Calculated properties

According to r2SCAN, Ir2 Ru1 (I4/mmm) has an average interband ε₂ between 800 and 2500 nm of 63. At the r2SCAN level, Ga2 Pt3 (P63/mmc) shows an average interband ε₂ between 800 and 2500 nm of 41.